Simulation summary

Formula, System, Functional, Remark, Result
"NH2/NH-terminated β-Si3N4(0001) (6.0 and 6.0 nm⁻², respectively)", "reaction N-H* + AlMeCl2 → N-AlCl2* + CH4 (first ligand exchange), cell area 1.50 nm²", r2SCAN+rVV10, -, ZPVE correction to ΔE‡ referenced to the adsorbed reactants -0.15 eV; zero-point correction to E_TS − E(separated reactants) -0.07 eV; ZPE(adsorbed pre-reaction complex) − ZPE(separated reactants) 0.08 eV; change in zero-point energy from isolated reactants to isolated products -0.01 eV
Ge(100)-2×1 with each dimer capped by one OH and one H and all OH aligned along one side of the row, "etch step (*Ge)2(*GeH)Ge(OH) + HF(g) + HF(g) → (*Ge)(*GeH)GeF(OH) + *GeH + HF(g) (HF breaking the Ge-Ge back bond, with a second HF as the proton's relay), at the Ge initially bonded to O at 1.80 Å and to Ge at 2.44, 2.45 and 2.52 Å, breaking its 2.44 Å bond, 1.28 nm² cell", r2SCAN+rVV10, the relay never takes the proton, "barrier ZPE correction (referenced to the adsorbed initial state) -0.19 eV; zero-point energy difference, transition state minus isolated reactants -0.01 eV"
(2×1) Si0.5Ge0.5(100) with one hydrogen atom chemisorbed on each atom of the surface dimers, "etch step (*Ge)(*Si)(*SiH)GeF + HF(g) → (*Ge)(*Si)GeF2 + *SiH2 (HF breaking the Ge-Si dimer bond), at the Ge initially bonded to F (1.77 Å), Si (2.40 Å), Si (2.46 Å) and Ge (2.44 Å), breaking its 2.46 Å bond, 1.22 nm² cell", r2SCAN+rVV10, one random arrangement of the alloy, "barrier ZPE correction (referenced to the adsorbed initial state) -0.09 eV; zero-point energy difference, transition state minus isolated reactants -0.02 eV; zero-point energy term in the adsorption energy of the pre-reaction complex 0.08 eV; vibrational zero-point correction to the product energy with respect to the infinitely separated reactants 0.02 eV"
"alpha-AlF3 (01-12), 6-fold coordinated site", "ligand transfer F* + Al(C2H5)3 → C2H5* + AlF(C2H5)2, which hands C2H5 to a top Al atom (originally bonded to 6 F), 1.92 nm² supercell", r2SCAN+rVV10, -, ZPE correction to E_a (from the adsorbed state) -0.03 eV; zero-point contribution to the energy of the transition state above the separated reactants 0.00 eV; zero-point energy change upon adsorption prior to reaction 0.03 eV